We ran GGA-PBEsol on a (100)-oriented surface of TaMnSi<sub>4</sub> (No. 12) (3.9 Å film) and found that its net magnetic moment μ is 0.36 μB/atom. We ran RPBE on the (0001) surface of corundum-type V2O3 (R-3c) (9.6 Å film) and found that its net magnetic moment μ is 0.62 μB/atom. We ran GGA-PBE on a (10-10)-oriented surface of α-Co (10.8 Å film) and found that its net magnetic moment μ is 1.67 μB/atom. We ran BLYP on bcc Fe (Im-3m) and found that its net magnetic moment μ is 2.37 μB/atom. As measured, it has a saturation moment per atom of 2.2 μB (bcc). We ran LDA on a (110)-oriented surface of tetrataenite (FeNi) (8.7 Å film) and found that its net magnetic moment μ is 1.65 μB/atom. We ran GGA-PBEsol on CoRh<sub>3</sub>Ag<sub>2</sub>Cu<sub>2</sub> (No. 1) and found that its net magnetic moment μ is 0.36 μB/atom. When Fe<sub>2</sub>O<sub>3</sub> (No. 167) is calculated with SCAN, the net magnetic moment μ is 1.48 μB/atom. Experimentally, Fe2O3 (maghemite (γ)) has a saturation moment per atom of 0.472 μB (0 K). We ran GGA-PBE on a slab cut parallel to the (111) plane of Ni (about 10 Å thick, with Fe for the outermost Ni) and found that its net magnetic moment μ is 1.37 μB/atom. When a (100)-oriented surface of GdCuAl<sub>3</sub> (No. 107) (6.2 Å film) is calculated with GGA-PBEsol, the net magnetic moment μ is 1.45 μB/atom. When an atomically thin sheet of CdI2-type CoO<sub>2</sub> (1 layer) is calculated with PBE+D3(BJ), the net magnetic moment μ is 0.33 μB/atom. When a (110)-oriented surface of D03-ordered Fe<sub>3</sub>Al (4.0 Å film) is calculated with r²SCAN, the net magnetic moment μ is 1.88 μB/atom. When a (001)-oriented surface of pyrite CoS<sub>2</sub> (8.1 Å film) is calculated with GGA-PBEsol, the net magnetic moment μ is 0.00 μB/atom. When the (11-20) surface of CaEu (P-6m2) (9.7 Å film) is calculated with GGA-PBE, the net magnetic moment μ is 3.73 μB/atom. When W<sub>2</sub>NbVO<sub>8</sub> (No. 35) is calculated with r²SCAN, the net magnetic moment μ is 0.15 μB/atom. We ran GGA-PBEsol on a (100)-oriented surface of CaCoNiAs<sub>2</sub> (No. 119) (4.0 Å film) and found that its net magnetic moment μ is 0.00 μB/atom. When a (110)-oriented surface of Fe<sub>2</sub>CoNi (No. 123) (8.2 Å film) is calculated with revPBE, the net magnetic moment μ is 2.04 μB/atom. We ran GGA-PBEsol on a (101)-oriented surface of LaMn<sub>2</sub>Si<sub>2</sub> (No. 139) (7.4 Å film) and found that its net magnetic moment μ is 0.87 μB/atom. When CoRhAgCu (No. 1) is calculated with GGA-PBEsol, the net magnetic moment μ is 0.61 μB/atom. We ran r2SCAN+rVV10 on a (100)-oriented surface of Fe<sub>2</sub>PtPd (No. 139) (5.7 Å film) and found that its net magnetic moment μ is 1.78 μB/atom. We ran GGA-PBEsol on a (110)-oriented surface of half-Heusler NiMnSb (6.2 Å film) and found that its net magnetic moment μ is 1.32 μB/atom. We ran r²SCAN on hexagonal MnSb and found that its net magnetic moment μ is 1.76 μB/atom. As measured, MnSb (P63/mmc) has a saturation moment per atom of 1.8 μB (NiAs type). We ran GGA-PBEsol on CoTaNbO6 (Cm) and found that its net magnetic moment μ is 0.33 μB/atom. When Ca2CrReO6 (Fm-3m) is calculated with SCAN (remark: doubtful), the net magnetic moment μ is 0.10 μB/atom. When the (001) surface of Li2MnCoAs2 (P-4m2) (18.7 Å film) is calculated with LDA (remark: doubtful), the net magnetic moment μ is 0.19 μB/atom. We ran GGA-PBE on the (110) surface of Cs3CoF6 (Fm-3m) (6.8 Å film) (remark: not the ground state) and found that its net magnetic moment μ is 0.40 μB/atom. When a (100)-oriented surface of MnFeGe<sub>2</sub> (No. 4) (13.9 Å film) is calculated with GGA-PBEsol, the net magnetic moment μ is 0.89 μB/atom. We ran BLYP on FeCo<sub>2</sub>NiB<sub>2</sub> (No. 42) and found that its net magnetic moment μ is 0.67 μB/atom. We ran r²SCAN on Na<sub>2</sub>MnTa<sub>3</sub>O<sub>8</sub> (No. 160) and found that its net magnetic moment μ is 0.14 μB/atom. We ran LDA on a (110)-oriented surface of CoCuAl<sub>2</sub> (No. 123) (8.1 Å film) and found that its net magnetic moment μ is 0.00 μB/atom. We ran GGA-PBEsol on HfVO<sub>4</sub> (No. 65) and found that its net magnetic moment μ is 0.17 μB/atom. We ran GGA-PBE on CoF<sub>3</sub> (No. 167) (remark: not the ground state) and found that its net magnetic moment μ is 0.70 μB/atom. When the (010) surface of Y2Mn2AlSb (Amm2) (5.9 Å film) is calculated with GGA-PBEsol, the net magnetic moment μ is 0.99 μB/atom.